{"formula": "D022 VAl3", "sg": "I4/mmm", "case": "(100) surface, 9.4 Å film", "xc": "vdW-DF", "density of states within about 0.2 eV of the Fermi level [states/eV per atom]": 0.632}